Simulation summary

formula & symmetry & case & method & remark & result & observed \\
\hline
FrRbCu2Te2 & Cm & - & r2SCAN+rVV10 & - & effective mass of electrons 0.24 m0 & - \\
trigonal Al$_{11}$Co & P$\bar{3}$m1, No. 164 & - & LDA & - & electronic density of states near the Fermi level (within about 0.4 eV) 0.506 states/eV per atom; maximum site-projected spin moment 0.000 Bohr magnetons & - \\
Sr3Au3Al2 & P21/m & Ag substituting for Au (8-fold site), 1 in 12 & PBEsol & - & electronic density of states near the Fermi level (within about 0.4 eV) 0.592 states/eV per atom & - \\
tetragonal ordered SrZn$_2$In$_{0.5}$Al$_{1.5}$ & P$\bar{4}$m2, No. 115 & neutral Sr self-interstitial, 30-atom cell, chemical potentials of the pure elements & PBEsol & doubtful & formation energy 3.14 eV & - \\
(10$\bar{1}$0)-oriented trigonal Bi$_2$NiAu surface & P$\bar{3}$m1, No. 164 & 15.0 Å thick & HSEsol+SOC & - & E$_{vac}$ − E$_F$ 4.26 eV & - \\
monoclinic Zn$_4$Hg$_2$S$_2$TeSe$_3$ & Cm, No. 8 & - & MACE-MPA-0 (machine-learned potential) & - & v$_t$ (polycrystal) 1.748 km/s; elastic Debye temperature θ$_D$ 197.9 K & - \\
monoclinic CuYS$_2$ & P2$_1$/c, No. 14 & - & HSE06 & - & calculated max. energy gap near E$_F$ 2.337 eV; calculated highest occupied to lowest unoccupied eigenvalue gap 2.337 eV & - \\
trigonal Al$_3$CuY$_3$Ge$_2$ & P31m, No. 157 & neutral Al-on-Ge antisite, simulation box of 27 atoms & r²SCAN & - & average outward displacement of the defect's nearest neighbors 0.001 angstrom; maximum host-atom displacement 0.044 angstrom & - \\
tetragonal AlCuAgTi & P4mm, No. 99 & - & PET-OMAD-S (machine-learned potential) & - & formation energy per atom -0.18 eV atom⁻¹ & - \\
orthorhombic Bi$_2$GaZr$_3$TaHf$_2$ & Amm2, No. 38 & - & MACE-MPA-0 (machine-learned potential) & - & volume 21.8 Å^3/atom & - \\
Li2CrCl4 & C2/c & Cd substituting for Li (6-fold site), 1 in 8 & r²SCAN & not the ground state & net spin magnetic moment per cell 17 Bohr magnetons; maximum site-projected spin moment 3.867 Bohr magnetons & - \\
(010)-oriented orthorhombic Sn$_4$CuNiCa$_2$ surface & Amm2, No. 38 & 10.9 Å thick & HSE06 & - & calculated band gap E$_g$ 0.00 eV & - \\
monoclinic AuPd$_4$Pt$_3$ & C2/m, No. 12 & neutral missing Pt atom (next to 8 Pd and 4 Pt), 32-atom cell, chemical potentials of the pure elements & PET-OMAD-S (machine-learned potential) & - & formation energy 1.50 eV & - \\
cubic InPt$_4$Ba & F$\bar{4}$3m, No. 216 & Cs atom occupying a Ba lattice site, site fraction 1/4 & PBEsol+U & - & electronic density of states near the Fermi level (within about 0.4 eV) 0.448 states/eV per atom & - \\
Cd3Zn3S4Te2 & P3m1 & Cl substituting for Te (site 2 of 2), 1 in 8 & PET-OMat-S (machine-learned potential) & - & substitution energy E$_{sub}$ -0.54 eV & - \\
monoclinic aluminium telluride & Cc, No. 9 & Pb atom occupying an Al lattice site (site 2 of 2), site fraction 1/24 & WC & - & calculated max. energy gap near E$_F$ 1.144 eV; calculated highest occupied to lowest unoccupied eigenvalue gap 0.000 eV & undoped Al2Te3 (phase not stated): band gap 2.5 eV \\